Calculations on the reaction CH3CH(CH3)O* → CH3CHCH3* + O* on Al-terminated Al3Ti(110) with RPBE//rev-vdW-DF2 (remark: the barrier may be too low, as DFT didn't follow the whole path) yield an activation energy (Ea) relative to the adsorbed reactant state of 0.93 eV.
With PBEsol on HSE06 geometries, we obtain for W on In's site next to a vacancy of Ga in InGaZnO4 in P2/m (Ga and Zn ordered in rows, charge +1, spin 1/2, on the In site with 6 O at a mean 2.19 Å, about C1 symmetry, nucleus: Zn with 4 O at 1.94 to 2.00 Å, 1.97 Å from the atom with the most spin) (remark: not fully relaxed) a ⁶⁷Zn quadrupolar coupling constant CQ of -7.60 MHz and a Voronoi spin population of the atom of 0.025 electrons.
With r²SCAN, we obtain for a B_{N}-H_{i} pair in hexagonal BN (at the measured lattice, charge +1, Cs symmetry, atom: the defect's H, with 2 B as neighbours) an on-site force constant along the stiffest axis (all other atoms fixed) of 15.5 eV/Å², an on-site force constant along the intermediate principal axis (all other atoms fixed) of 12.8 eV/Å², an on-site force constant along the softest direction (all other atoms fixed) of 1.86 eV/Å² and a harmonic ZPE(H) − ZPE(D) of 81 meV.
Calculations on the reaction SiH4(g) + H* → SiH3* + H2(g) (exchange with a surface group; the molecule's Si atom gives one of its own H atoms to the leaving group, and takes the surface's) at a surface Si atom on H-covered Si(001)-2×1, with one C atom just under the site (periodic surface cell, 2.36 nm²) with r2SCAN+rVV10 yield a Si-Si bond length of the newly formed bond in the product of 2.35 angstrom and a length of the newly formed Si-H bond in the product of 1.49 angstrom.
Calculations on an In atom (bonded to 6 O; 3.34 Å from the defect) at interstitial H (charge -1; as a hydroxyl; nearest metals Ga at 2.4 Å, Ga at 2.5 Å, In at 2.7 Å, Ga at 2.8 Å and In at 3.0 Å) in amorphous In-Ga mixed oxide with a molar In-to-Ga ratio of 3:1 with r²SCAN (remark: not checked against measurements; a learned potential made the glass; it may ionize in a larger cell; metals trap two of the electrons, and in HSE06 such forms are almost never as stable as charge +1; includes a lasting rearrangement of the glass; without the cell's charged background, about 0.2 eV higher per unit of positive charge; with the core hole its sign may differ) yield an In 1s binding energy shift without final-state effects, relative to the In average in the defect-free film of 0.20 eV and an initial-state In 1s core-level shift (CLS) from the same atom's binding energy in the pristine structure of -0.41 eV.
Calculations on a vacancy of S next to interstitial H in zinc-blende ZnS in F-43m (in its lowest form at each charge) with HSE (remark: not checked against measurements) yield a variation in defect formation energy with Fermi level at the top of the valence band, charge state +1, isotropic volume change of -1.5% of 15 meV, a variation in defect formation energy with Fermi level at the top of the valence band, charge state +1, isotropic volume change of +1.5% of -23 meV, a change in defect formation energy at -2% biaxial strain in the (001) plane, most favorable orientation, charge state +1, Fermi level at the VBM of -11 meV, a change in defect formation energy at +2% biaxial strain in the (001) plane, most favorable orientation, charge state +1, Fermi level at the VBM of 23 meV, a strain-induced shift in formation energy for the lowest-energy defect orientation, uniaxial stress along [110], -1% strain, q = +1, EF = E_VBM of -4 meV and a strain-induced shift in formation energy for the lowest-energy defect orientation, uniaxial stress along [110], +1% strain, q = +1, EF = E_VBM of 2 meV.
With r2SCAN+rVV10, we obtain for bis(cyclopentadienyl)dihydridomolybdenum adsorbed on a full inhibitor layer of acetylacetone (enol) (bound by Hacac → C5H7O2* + ½ H2; 3.3 per nm²), less one molecule per cell, on clean (110) facet of Mo (simulation cell cross-section 1.54 nm²) (remark: not checked against measurements) a molecular adsorption energy, E(surface + molecule) − E(surface) − E(molecule) of -0.83 eV.
Calculations on the gas-phase dissociation TiMe4⁺ (rearranged) → TiMe3⁺ + CH3 with ωB97M-V//ωB97X-D3(BJ) (remark: not checked against measurements) yield a 0 K dissociation energy of 2.55 eV.
With PBEsol ΔSCF on r2SCAN+rVV10 geometries, we obtain for a C atom (bonded to H, N and C; one of 2 alike) of intact adsorbed pyridine on amorphous HfO2 with 6.7 F per nm² (coverage 0.84 per nm²) (remark: not checked against measurements; one small patch, and a learned potential made the glass; the surface is metastable, as it has a lower form) a core-level C 1s binding-energy shift (relative to C bonded to H, N and C in gaseous pyridine) of 0.17 eV.
With HSE06 (relaxed in HSE06), we obtain for H interstitial in 2:1:1 (In:Ga:Zn) amorphous In-Ga-Zn oxide (number of atoms: 171, sample index: 5) (remark: a learned potential made the glass; not checked against measurements; the RPA puts such levels lower in energy) a conduction band minimum minus the (+1/-1) transition level from the lowest formation energy over sites in each charge state (only the hydride included for -1) of -1.06 eV and an EC − ε(+1/-1) with each charge state at its lowest-energy site of -0.71 eV.
Calculations on the dipolar dissociation (DD) channel e⁻ + TaI4 → I⁻ + [TaI3]⁺ + e⁻ (gas phase) with CCSD(T)//ωB97X-D3(BJ) (remark: not checked against measurements) yield a thermochemical reaction threshold ΔE(0 K) of 7.03 eV.
With transition-state theory on optB88-vdW//r2SCAN+rVV10, we obtain for Mo(CO)6 adsorbed on a full inhibitor layer of pyridine (bound by pyridine → C5H4N* + ½ H2; 4.7 per nm²), less one molecule per cell, on clean (110) facet of W (10 Pa gas pressure, 1.48 nm² cell) (remark: not checked against measurements; with estimated vibrations) a log10 of the equilibrium site occupancy (fraction of sites) by the intact molecule at 250 °C, neglecting reactions of -5.5.
Calculations on the reaction Si-CH3 + H2O → Si-OH + CH4 of one molecule with one Si-CH3 bond in amorphous organosilicate dielectric (SiCOH) averaging 0.67 methyl groups per silicon atom (simulated as Si27C18O45H54) (attack at the Si of one SiO3C1 unit, 1.83 Å bond picked for low saddle-point energy, leaving C attached to 3 H and 1 Si at 111°, 111° and 111° to this bond) with transition-state theory on r2SCAN+rVV10 (remark: not checked against measurements; the glass is a bond-switching model; no tunnelling or back reaction) yield a log10 of the pre-exponential factor in s⁻¹ at 25 °C, including the zero-point contribution of 13.1, a lg k at 400 °C (rate constant k in s⁻¹, reactant molecule already beside the bond) of -2.7, a lg r at 400 °C (reaction frequency r per bond in s⁻¹, gas uptake equilibrated at 1 bar) of -7.0, a log10 of the pre-exponential factor in s⁻¹ at 400 °C, including the zero-point contribution of 11.9, a lg k at 900 °C (rate constant k in s⁻¹, reactant molecule already beside the bond) of 3.2 and a lg r at 900 °C (reaction frequency r per bond in s⁻¹, gas uptake equilibrated at 1 bar) of -2.0.
Calculations on the gas-phase dissociative ionization e⁻ + AlCl3(thf) → AlCl2(thf) + Cl⁺ + 2 e⁻ (thf: tetrahydrofuran) with ωB97M-V//ωB97X-D3(BJ) (remark: not checked against measurements) yield a thermochemical reaction threshold ΔE(0 K) of 18.48 eV.
With PBEsol + Boltzmann transport with a constant mean free path, we obtain for Hg3NbF6 in P-31m (r2SCAN structure) (remark: the same calculation in r2SCAN missed its lab check; without dispersion, so weakly bound layers or chains may lie too far apart; the mean Hall coefficient's sign depends on the scattering that is assumed; may not be converged; so anisotropic that a polycrystal's value can lie far from the mean; numerically unsure, as it hardly conducts in one direction) an ordinary Hall effect (OHE) coefficient in a weak a-axis magnetic field at 295 K (negative for electrons) of -2.35 ×10⁻¹⁰ m³/C, an ordinary part of the weak-field Hall coefficient at 295 K for H//c (RH < 0 if electron-like) of -2.15 ×10⁻¹⁰ m³/C and a direction-averaged ordinary low-field Hall coefficient RH at 295 K (negative for electrons) of -2.28 ×10⁻¹⁰ m³/C.
Calculations on the reaction N-H* + MoCl5 → N-MoCl4* + HCl at a full inhibitor layer of butylamine (bound by BuNH2 → C4H11N*; 1.7 per nm²), less one molecule per cell, on amorphous Si3N4 with 4.3 NH2 and 4.3 NH per nm² (1.16 nm² cell, gas at 10 Pa) with transition-state theory on rev-vdW-DF2//r2SCAN+rVV10 (remark: not checked against measurements; its edge-sharing tetrahedra may be unusually reactive; one patch of a glass that a learned potential made; the separated products may be too high; the slab has a lower form; with estimated vibrations) yield an Arrhenius activation energy for desorption of the gaseous product at 400 °C of 0.75 eV and a lg(k_des/s⁻¹) for gaseous product desorption, T = 400 °C of 10.4.
With r²SCAN, we obtain for wurtzite Zn0.67Mg0.33O doped with Li on 8.33% of cation sites and charge-compensated by vacancies on 4.17% of the O sites (relaxed lattice parameters and positions (zero stress), one Zn28Mg16Li4O46 SQS, no configurational averaging) (remark: not checked against measurements) an a lattice parameter of 3.260 angstrom and a lattice parameter c of 5.160 angstrom.
With PBEsol + Boltzmann transport with a constant relaxation time, we obtain for Ti3SiC2 MAX phase (r2SCAN-relaxed structure) (remark: the same calculation in r2SCAN missed its lab check on Hall coefficients for a constant mean free path) an ordinary Hall effect (OHE) coefficient in a weak a-axis magnetic field at 295 K (negative for electrons) of -7.33 ×10⁻¹⁰ m³/C, an ordinary part of the weak-field Hall coefficient at 295 K for H//c (RH < 0 if electron-like) of 0.414 ×10⁻¹⁰ m³/C and a direction-averaged ordinary low-field Hall coefficient RH at 295 K (negative for electrons) of -4.75 ×10⁻¹⁰ m³/C.
Calculations on the etch step (*O)2SiF2 + HCl(g) → (*O)SiClF2 + *OH (HCl breaking the Si-O back bond; once the site has reacted with 1 HF) on a-SiO2 with a free-OH surface coverage of 1.4 groups/nm² (reacting Si: initial d(Si-F) = 1.58, 1.58 Å, d(Si-O) = 1.59, 1.60 Å, 1.60 Å bond broken, 1.45 nm² supercell) with r2SCAN+rVV10 (remark: not checked against measurements; one patch of a glass that a learned potential made; one site of one small amorphous model; the surface is metastable, as it has a lower form) yield an adsorption energy ΔE_ads of the unreacted species (more negative = more strongly bound) of -0.33 eV, an energy change on forming the product from the separated reactants of 0.19 eV and an E(product) − E(separated reactants) at the best site found of -0.02 eV.
With ωB97M-V/SMD//B3LYP-D4, we obtain for the aqueous oxidation of the Si-Si bond of SiH3-SiH3 (a cluster model of silicon) by HO2⁻ (explicit solvation by 3 extra waters, 1 molar etchant, oxidation in more than one elementary step) (remark: this method missed its lab check) a Gibbs free energy barrier at 25 °C (largest rise from the reactants or any preceding minimum) of 50.9 kJ mol⁻¹, a log₁₀(k_TST/s⁻¹) per bond (25 °C, [etchant] = 1 M) of 3.9 and a log_10 of the second-order transition-state theory rate constant per bond in M⁻¹ s⁻¹ (25 °C, dilute limit) of 3.9.
With TASK, we obtain for substitutional C on the Si site near the SiO2/4H-SiC(1-100) interface (distance to interface 1: 2.8 Å, within 4H-SiC, site coordination: 4 C) (remark: one site in one model; one charge is only metastable; the same calculation in HSE06 missed its lab check) a Fermi level above the 4H-SiC VBM at which charge states 0 and -1 have equal formation energy of 3.18 eV.
Calculations on SiH4 adsorbed on Si-terminated tetragonal MoSi2(112) precovered with 4.0 N(CH3)2 per nm² (1.24 nm² cell) with rev-vdW-DF2 (remark: this method missed its lab check on clean surfaces) yield a binding energy to the surface (negative if bound) of -0.24 eV and a change in E_ads with respect to the pristine surface (positive = less strongly bound) of -0.01 eV.
Calculations on the Si vacancy on Ni/Si-terminated δ-Ni2Si(001) (unreconstructed, termination with the lowest surface energy) with r2SCAN + transition-state theory with r2SCAN vibrations (remark: this method missed its lab check on pure metals' adatoms; its lowest form is Si vacancy plus Ni vacancy plus Ni adatom; a lower form of the defect may exist; may not be converged with the cell's size; this ideal face wouldn't be stable in equilibrium) yield a log10 of the single-defect diffusivity in the [010] direction in cm² s⁻¹ at 300 °C of -9.5.
With transition-state theory on r2SCAN+rVV10, we obtain for MoCl5 adsorbed on a full inhibitor layer of acetic acid (bound by AcOH + OH* → C2H3O2* + H2O; 5.6 per nm²), less one molecule per cell, on Cu2O(100) model of the Cu native oxide, with 5.6 bridging OH sites per nm² (10 Pa gas pressure, 1.43 nm² cell) (remark: not checked against measurements; with estimated vibrations) a log10 of the equilibrium site occupancy (fraction of sites) by the intact molecule at 400 °C, neglecting reactions of -0.1.